We ran r2SCAN on a Ga atom (bonded to 4 O; 3.03 Å from the defect) at interstitial H (charge -1; as a hydroxyl; nearest metals Ga at 2.5 Å, Zn at 2.8 Å, In at 2.9 Å, Ga at 3.0 Å and Zn at 3.3 Å) in amorphous mixed oxide of indium, gallium and zinc in the atomic proportions 1:1:2 (remark: such values missed their lab check; a learned potential made the glass; metals trap two of the electrons, and in HSE06 such forms are almost never as stable as charge +1; includes a lasting rearrangement of the glass) and found that its ⁷¹Ga NMR quadrupolar coupling parameter C_Q is -12.9 MHz and its quadrupolar asymmetry parameter ηQ is 0.77.
We ran transition-state theory on r2SCAN+rVV10 on HfCl4 adsorbed on a full inhibitor layer of butylamine (bound by BuNH2 → C4H11N*; 1.7 per nm²) on amorphous Si3N4 with 4.3×10¹⁴ cm⁻² NH2 and 4.3×10¹⁴ cm⁻² NH (surface cell area 1.16 nm², p = 10 Pa) (remark: not checked against measurements; one patch of a glass that a learned potential made; the slab has a lower form; with estimated vibrations) and found that its log10 of the equilibrium fractional coverage of the molecular (non-dissociated) precursor state at 250 °C, ignoring its reactions is 0.0.
When a shorted capacitor of wurtzite AlN (0001) between Hf(0001) electrodes (8 cation planes thick, hcp Hf strained to fit the film, single domain) is calculated with TASK on r2SCAN+rVV10 geometries (remark: the same calculation in HSE06 missed its lab check; an interface reacted), the n-type SBH (polarization away from the interface) is 3.13 eV, the n-type Schottky barrier with polarisation pointing towards the interface is 3.57 eV, the hole barrier height for polarization directed away from the interface is 2.89 eV and the p-type Schottky barrier with polarisation pointing towards the interface is 2.45 eV.
When the band of the bend of CH bonded to C and Si (the 3rd highest in wavenumber of 3 such; one mode per cell) at the reacting site after the step C2H2(g) → C2H2* (at the two atoms of one dimer (bare Si and bare Si)) on (2×1) Si(001) with H termination everywhere else (simulation cell of 2.4 nm²) is calculated with PBEsol (remark: not checked against measurements; the product may have lower forms), the absolute IR intensity A per cell (E-field perpendicular to the surface) is 0.2 km/mol.
We ran harmonic transition-state theory on RPBE//rev-vdW-DF2 on SiCl2I2* → SiClI2* + Cl* on the Mo/Si-terminated (110) surface of tetragonal MoSi2 and found that its log10 of the rate constant of the forward reaction in s⁻¹ at 200 °C is 9.8, its log10 of the rate constant of the forward reaction in s⁻¹ at 300 °C is 10.3, its log10 of the rate constant of the forward reaction in s⁻¹ at 400 °C is 10.6, its log10 of the reverse rate constant in s⁻¹ at 300 °C, per site at unit coverages is 2.9 and its log10 of the reactive sticking coefficient at 300 °C is 0.0.
We ran RPBE//rev-vdW-DF2 on adsorbed CuCl on the aluminum-terminated (001) surface of θ-phase CuAl2 already carrying 4.1 CH3 per square nanometer (A = 1.46 nm²) (remark: the same calculation in rev-vdW-DF2 missed its lab check on clean surfaces; the surface itself rearranges; an adsorbed state may be short-lived; it may split as it lands) and found that its adsorption energy E_ads (negative = bound) is -2.56 eV and its ΔE_ads relative to the clean surface (positive = weaker adsorption) is 0.17 eV.
We ran LDA on MgO in the rock-salt structure with Be occupying 1 of the 16 Mg sites in the cell ((111) film at +2% biaxial strain, space group Cm, pseudocubic axes a ≤ b ≤ c) (remark: not checked against measurements; includes local shifts around the defects) and found that its mean polar off-centring of magnesium along the a axis is 0.018 Å, its mean polar displacement Δ_Mg along b is 0.019 Å, its average polar displacement of Mg along c is 0.019 Å and its ionic polarization calculated from formal charges is 12.1 μC/cm².
We ran DD-r2SCAN on Be at the C position (Be(C)) in 4H-SiC (P63mc) (at the k site of C, total magnetic moment 1 μ_B for q = +3 and 0 μ_B for q = +2) (remark: it has rearranged away from the named sites; a lower electronic state was found; from an extrapolated curve; such barriers missed their lab check, and real ones can be far lower) and found that its classical barrier for electron capture at charge state +3 (configuration-coordinate diagram) is 1.45 eV.
We ran ωB97M-V//r2SCAN+rVV10 on benzotriazole adsorbed on fluorinated α-Al2O3(0001), with 15.3 bridging F per nm² (non-dissociative adsorption, θ = 0.73 nm⁻²) (remark: not checked against measurements) and found that its adsorption energy (negative if bound) is -0.59 eV.
When the third transition state in the aqueous cleavage of the Si-O bond of Si(OH)3-OB(OH)2 (a cluster model of borosilicate glass) by water (helped by H3PO4) (3 further explicit waters, etchant at 1 mol/L, associative path; at this point: Si-O breaks and H transfer) is calculated with ωB97M-V/SMD//B3LYP-D4, the Wiberg bond order (WBO) of the silicon–oxygen bond to the leaving group is 0.38, the IAO charge on the central Si atom is 1.88 e and the q_IAO(leaving O) is -0.76 e.
When wurtzite GaN with 16.7% La on the cation sublattice ((0001)-oriented film at 0% biaxial strain, single Ga40La8N48 special quasirandom structure) is calculated with r2SCAN (remark: not checked against measurements), the static dielectric constant perpendicular to c at fixed strain is 12.82 and the ε33^S (static) is 14.58.
When aqueous [Hf(C2O4)(OH)4]²⁻ (octahedral, singlet, ligand bound by 2 carboxyl O; ligand, in any protonation state: oxalate) is calculated with ωB97M-V/SMD//B3LYP-D4 with 12 explicit outer waters, the total intrinsic atomic orbital (IAO) charge on the outer waters is -0.56 e.